rev-vdW-DF2 predicts that Ir(CH2CHCHCH) adsorbed on Ir(100) has a net charge of the adsorbed species by Bader analysis of -0.19 e, an adsorbate-induced work function change, one adsorbate per 1.19 nm² of -0.91 eV and a highest-frequency harmonic mode of the adsorbate of 3069 cm⁻¹.
HSE06 on r2SCAN geometries predicts that a Ga atom (neighbours O at 1.81, 1.86 and 1.91 Å; H at 1.54 Å; nearest metal Ga at 2.95 Å; 1.54 Å from the defect) at an O vacancy with one H 3.2 Å away (charge -1; as H on metal; the missing O was bonded to 1 In and 2 Ga; the metals nearest to the vacant site are In at 1.7 Å, Ga at 1.7 Å, Ga at 2.2 Å, Ga at 2.6 Å and Ga at 3.5 Å) in amorphous In-Ga oxide (In:Ga = 1:1) (remark: such values missed their lab check; a learned potential made the glass; metals trap two of the electrons, and in HSE06 such forms are almost never as stable as charge +1; includes a lasting rearrangement of the glass) has a nuclear quadrupole coupling constant C_Q of ⁷¹Ga of -23.9 MHz and a quadrupolar asymmetry of 0.28.
detailed balance with unit sticking on rev-vdW-DF2 predicts that cyclo[CH2CH2CH2CH2CH2CH2CHCH] adsorbed on Al/Cu-terminated θ-CuAl2(101) (remark: this method missed its lab check on binding energies) has a desorption rate constant at 200 °C, log10(k/s⁻¹) of 10.1, a desorption rate constant at 300 °C, log10(k/s⁻¹) of 11.3 and a desorption rate constant at 400 °C, log10(k/s⁻¹) of 12.0.
rev-vdW-DF2 on r2SCAN+rVV10 geometries gives lone calcium adatom on suspended monolayer 1H-WSe2 with one oxygen dopant replacing an Se atom of the upper face (remark: the same calculation in r2SCAN+rVV10 missed its lab check) an E_bind at the most favourable binding site, free-atom reference, positive when bound of 1.60 eV, an ETS − E_free atom for penetration through the sheet of 3.07 eV, an energy relative to an adatom on the pristine sheet at its deepest site of -0.96 eV and an ETS for penetration vs. adatom on the pristine sheet of 3.72 eV.